C4H11GaN2S2 (P21/c) was studied in r²SCAN+rVV10 (remark: without LO-TO splitting), where its top zone-centre optical mode equals 3333 cm-1. L10 MnPd (P4/mmm) (at 600 K) was studied in r2SCAN, where its frequency below which phonons contribute 50% of κ_L in 100 nm grains equals 112 cm-1 and its frequency below which phonons contribute 90% of κ_L in 100 nm grains equals 181 cm-1. Within r²SCAN+U, MnTi2GeO6 (R3) is found to have a volume per atom of 11.7 Å3/atom. TaMoN (P4/nmm) was studied in HSE06 + SOC, where its undoped Seebeck coefficient at 300 K in the density-of-states scattering model equals 8 μV/K, its undoped Seebeck coefficient at 600 K in the density-of-states scattering model equals 16 μV/K and its undoped Seebeck coefficient at 900 K in the density-of-states scattering model equals 21 μV/K. Within r2SCAN, CsNa3P4O12·4H2O (Imm2) is found to have a frequency of the strongest IR mode of 3648 cm-1, a highest infrared intensity among the vibrational modes of 2800 km/mol, a total integrated IR intensity of 18479 km/mol and a wavenumber of the highest-lying longitudinal polar phonon of 3672 cm-1. SrGa2(P2O7)2 (P-1) was studied in r2SCAN, where its average on-site harmonic force constant for strontium equals 93 N/m, its average on-site harmonic force constant for gallium equals 291 N/m, its average on-site harmonic force constant for phosphorus equals 1034 N/m and its average on-site harmonic force constant for oxygen equals 379 N/m. Within r2SCAN, the Ag 3d XPS peak of alpha-silver antimony sulfide (C2/c) (reference: silver, in space group 225) is found to have a core-level binding energy referenced to the VBM of 367.38 eV, a core-level shift (CLS) of -0.92 eV, a ΔBE (initial-state contribution) of -1.78 eV and a core-level shift due to final-state effects of 0.86 eV. Within r2SCAN, WNiP (P-62m) is found to have a Drude plasma frequency of 2.9 eV, an rms Fermi velocity √⟨v_F²⟩ of 0.21 ×10⁶ m/s, a DOS at E_F summed over both spin channels of 0.93 per eV per atom, a λ_e-ph of 0.92, a transport electron-phonon coupling constant of 0.87 and a phonon energy at which the cumulative transport electron-phonon coupling reaches half its total of 16 meV. Ca₅Ge₃O₁₁ (P1̄) (calculated at 600 K) was studied in r2SCAN, where its 50% quantile of the κ_L-weighted phonon frequency distribution equals 58 cm-1 and its 90% quantile of the κ_L-weighted phonon frequency distribution equals 240 cm-1. Within r2SCAN, CsTe₂O₆ (R3̄m) is found to have a square root of the per-axis mean-square displacement (MSD) of Cs at 0 K of 0.050 angstrom, a square root of the per-axis mean-square displacement (MSD) of Te at 0 K of 0.029 angstrom and a square root of the per-axis mean-square displacement (MSD) of O at 0 K of 0.060 angstrom. TiAs2O7 (C2/c) (at 600 K) was studied in r2SCAN, where its cubic force at classical thermal amplitudes (% of harmonic) equals 21, its four-phonon share of heat-carrying phonon scattering in per cent equals 19 and its 100 × κ_C/(κ_P + κ_C) equals 22. P-type conduction in calcium peroxide (CaO₂) (C2/c) was studied in r²SCAN + SOC, where its thermoelectric power at 300 K and a carrier density of 1e+18 cm⁻³ equals 561 μV/K, its thermoelectric power at 300 K and a carrier density of 1e+19 cm⁻³ equals 364 μV/K, its thermoelectric power at 300 K and a carrier density of 1e+20 cm⁻³ equals 178 μV/K and its thermoelectric power at 300 K and a carrier density of 1e+21 cm⁻³ equals 56 μV/K. Electron transport in Na₃MoO₃F₃ (R3) was studied in HSE06 + SOC, where its thermoelectric power at 900 K and a carrier density of 1e+18 cm⁻³ equals -765 μV/K, its thermoelectric power at 900 K and a carrier density of 1e+19 cm⁻³ equals -567 μV/K, its thermoelectric power at 900 K and a carrier density of 1e+20 cm⁻³ equals -369 μV/K and its thermoelectric power at 900 K and a carrier density of 1e+21 cm⁻³ equals -174 μV/K. Within r²SCAN and r²SCAN+rVV10, ordered MgTe₀.₇₅Se₀.₂₅ (R3m) is found to have a static dielectric constant κ of 7.2. Electrons in CdGa2SnAs4 (I-42m) was studied in HSE06 + SOC, where its thermoelectric power at 600 K and a carrier density of 1e+18 cm⁻³ equals -207 μV/K and its thermoelectric power at 600 K and a carrier density of 1e+19 cm⁻³ equals -78 μV/K. Electrons in Ca3SiO (Imma) was studied in HSE06 + SOC, where its thermoelectric power at 600 K and a carrier density of 1e+18 cm⁻³ equals -451 μV/K, its thermoelectric power at 600 K and a carrier density of 1e+19 cm⁻³ equals -265 μV/K and its thermoelectric power at 600 K and a carrier density of 1e+20 cm⁻³ equals -109 μV/K. Within HSE06, the Si 2p3/2 XPS peak of MnP-type platinum silicide is found to have a core-level binding energy referenced to the Fermi level of 100.47 eV. Within r²SCAN and r²SCAN+rVV10, cadmium telluride (CdTe) (P6₄22) (remark: signs depend on the cell's orientation) is found to have an ionic contribution to the Pockels coefficient r41 of 1.46 pm/V. Within r2SCAN, Zr₃Al₄C₆ (R3̄m) is found to have a phonon energy at 50% accumulation of the 77 K electrical resistivity of 20 meV. Electron transport in zircon-type hafnium silicate was studied in HSE06 + SOC, where its thermoelectric power at 900 K and a carrier density of 1e+18 cm⁻³ equals -846 μV/K, its thermoelectric power at 900 K and a carrier density of 1e+19 cm⁻³ equals -648 μV/K, its thermoelectric power at 900 K and a carrier density of 1e+20 cm⁻³ equals -449 μV/K and its thermoelectric power at 900 K and a carrier density of 1e+21 cm⁻³ equals -250 μV/K. SrSnSi₃O₉ (P6̄c2) (calculated at 300 K) was studied in r2SCAN, where its frequency below which phonons contribute 50% of κ_L in 100 nm grains equals 83 cm-1 and its frequency below which phonons contribute 90% of κ_L in 100 nm grains equals 320 cm-1. Electrons in Tl2Hg2PdCl8 (C2/m) was studied in r²SCAN + SOC, where its thermoelectric power at 300 K and a carrier density of 1e+18 cm⁻³ equals -701 μV/K, its thermoelectric power at 300 K and a carrier density of 1e+19 cm⁻³ equals -503 μV/K, its thermoelectric power at 300 K and a carrier density of 1e+20 cm⁻³ equals -303 μV/K and its thermoelectric power at 300 K and a carrier density of 1e+21 cm⁻³ equals -91 μV/K. Within r²SCAN+rVV10, AgInSnSe₄ (I4̄) (calculated at 600 K) is found to have a κ_L of 0.91 W/(m K), a lattice thermal conductivity κ_l in the absence of isotopic disorder of 0.91 W/(m K), a phonon thermal conductivity for a grain size of 100 nm of 0.68 W/(m K), a thermal diffusivity of the lattice of 0.62 mm²/s, an isochoric heat capacity per unit volume of 1.47 MJ/(m³ K) and a specific-heat-weighted anharmonic phonon linewidth in percent of frequency of 5.1. Ba₂GaGeN (P2₁/m) (calculated at 600 K) was studied in r²SCAN+rVV10, where its frequency below which phonons contribute 50% of κ_L in 100 nm grains equals 46 cm-1 and its frequency below which phonons contribute 90% of κ_L in 100 nm grains equals 102 cm-1. Within r²SCAN and r²SCAN+rVV10, stannous sulfate (SnSO₄) (P1̄) is found to have an electronic part of the relative permittivity (ε_el) of 3.57, an ionic dielectric constant of 17.9, a refractive index of 1.89, a birefringence of 0.085, a sub-bandgap reflectance of 0.095 and an electronic polarizability volume of 9.27 Å³ per formula unit. Within r2SCAN, Mn₂VSe₄ (C2/m) (calculated at 600 K) (remark: metallic, and in good metals electrons carry most of the heat; the lattice part leaves out scattering by electrons, so may be too high) is found to have a κ_L along a in a single 100 nm grain of 1.1 W/(m K), a phonon thermal conductivity in the b direction inside one 100 nm grain of 1.2 W/(m K) and a κ_L ∥ c (within one 100 nm grain) of 0.90 W/(m K). Within r²SCAN+rVV10, C₂H₅CdN₃O₅S (P1̄) is found to have an average on-site harmonic force constant for cadmium of 140 N/m, an average on-site harmonic force constant for carbon of 891 N/m, an average on-site harmonic force constant for oxygen of 390 N/m, an average on-site harmonic force constant for nitrogen of 723 N/m, an average on-site harmonic force constant for hydrogen of 243 N/m and an average on-site harmonic force constant for sulfur of 1212 N/m. The S 2p3/2 XPS peak of Nb₃S₄ (P6₃/m) was studied in HSE06, where its core-level binding energy referenced to the Fermi level equals 161.63 eV. Electron transport in silver vanadium phosphorus oxide (Ag₂VO₂(PO₄)) (C2/m) was studied in r²SCAN + SOC (remark: The electrons are so heavy that they may hop rather than move in bands, which the calculation assumes), where its thermoelectric power at 300 K and a carrier density of 1e+18 cm⁻³ equals -759 μV/K, its thermoelectric power at 300 K and a carrier density of 1e+19 cm⁻³ equals -560 μV/K, its thermoelectric power at 300 K and a carrier density of 1e+20 cm⁻³ equals -361 μV/K and its thermoelectric power at 300 K and a carrier density of 1e+21 cm⁻³ equals -156 μV/K. Mg₃Mn₂O₈ (Cmce) (calculated at 300 K) was studied in r²SCAN+U, where its κ_L equals 8.8 W/(m K), its lattice thermal conductivity κ_l in the absence of isotopic disorder equals 8.9 W/(m K), its phonon thermal conductivity for a grain size of 100 nm equals 5.7 W/(m K), its thermal diffusivity of the lattice equals 3.2 mm²/s, its isochoric heat capacity per unit volume equals 2.80 MJ/(m³ K) and its specific-heat-weighted anharmonic phonon linewidth in percent of frequency equals 1.6. Within r²SCAN+U and HSE06, ZnVF6 (P-1) is found to have an electronic part of the relative permittivity (ε_el) of 2.52, an ionic dielectric constant of 5.75, a refractive index of 1.59, a birefringence of 0.025, a sub-bandgap reflectance of 0.051 and an electronic polarizability volume of 7.89 Å³ per formula unit. Within HSE06 + SOC, p-type conduction in SrGaGeH (P3m1) is found to have a peak thermoelectric power factor per relaxation time at 300 K for a thermopower magnitude of 100 μV/K or more of 4.3 ×10¹⁰ W/(m K² s), a peak thermoelectric power factor per relaxation time at 600 K for a thermopower magnitude of 100 μV/K or more of 20 ×10¹⁰ W/(m K² s) and a peak thermoelectric power factor per relaxation time at 900 K for a thermopower magnitude of 100 μV/K or more of 44 ×10¹⁰ W/(m K² s).